First-principles data

According to PBE0-D3(BJ)//ωB97X-D3(BJ), the ionizing collision of an electron with a free ReS2 molecule producing ReS + S⁺ + 2e (remark: not checked against measurements; a ground state's spin is unsure) has a thermochemical threshold energy at 0 K of 15.42 eV. According to PBE0-D3(BJ)//ωB97X-D3(BJ), the gas-phase dissociative ionization e⁻ + SbH2Et → SbH2 + C2H5⁺ + 2 e⁻ (remark: not checked against measurements) has a thermochemical threshold energy at 0 K of 10.37 eV. According to PBE0-D3(BJ)//ωB97X-D3(BJ), the loss of I⁻ from RuO2I2 on gas-phase electron attachment to leave neutral RuO2I (remark: not checked against measurements) has a thermochemical threshold energy at 0 K of -1.34 eV. At the CCSD(T)//ωB97X-D3(BJ) level, the loss of Cl⁻ from FeOCl on gas-phase electron attachment to leave neutral FeO (remark: not checked against measurements; some of this molecule's thresholds have a large triples correction; a ground state's spin is unsure) shows a thermochemical threshold energy at 0 K of 0.67 eV. According to r²SCAN-D4//ωB97X-D3(BJ), the gas-phase dissociative electron attachment e⁻ + NbO(OH)2 → Nb(OH)2 + O⁻ (remark: not checked against measurements) has a thermochemical threshold energy at 0 K of 5.91 eV. According to CCSD(T)//ωB97X-D3(BJ), the reaction RuF(NH2)(g) + e⁻ → RuF⁻(g) + NH2(g) (remark: not checked against measurements) has a thermochemical threshold energy at 0 K of 1.94 eV. According to CCSD(T)//ωB97X-D3(BJ), the gas-phase dissociative ionization e⁻ + HfCl3I → HfCl2I + Cl⁺ + 2 e⁻ (remark: not checked against measurements) has a thermochemical threshold energy at 0 K of 18.09 eV. According to r²SCAN-D4//ωB97X-D3(BJ), the dissociative attachment process e + Si2H3 → H + SiHSiH⁻ in the gas phase (parent molecule: disilenyl radical) (remark: not checked against measurements) has a thermochemical threshold energy at 0 K of 0.99 eV. According to PBE0-D3(BJ)//ωB97X-D3(BJ), the gas-phase ion-pair formation e⁻ + AlMe(NMe2)2 → AlMe(NMe2)⁺ + NMe2⁻ + e⁻ (remark: not checked against measurements) has a thermochemical threshold energy at 0 K of 9.61 eV. According to PBE0-D3(BJ)//ωB97X-D3(BJ), the gas-phase dissociative ionization e⁻ + ZnEt2(NCMe) → ZnEt2⁺ + MeCN + 2 e⁻ (NCMe: acetonitrile) (remark: not checked against measurements) has a thermochemical threshold energy at 0 K of 8.12 eV. At the PBE0-D3(BJ)//ωB97X-D3(BJ) level, the gas-phase dissociative ionization e⁻ + P(O)H → PO⁺ + H + 2 e⁻ (remark: not checked against measurements) shows a thermochemical threshold energy at 0 K of 11.29 eV. At the PBE0-D3(BJ)//ωB97X-D3(BJ) level, the gas-phase ion-pair formation e⁻ + Fe(dmbd)(CO)2 → Fe(dmbd)(CO)⁻ + CO⁺ + e⁻ (dmbd: 2,3-dimethylbutadiene) (remark: not checked against measurements; a ground state's spin is unsure) shows a thermochemical threshold energy at 0 K of 14.35 eV.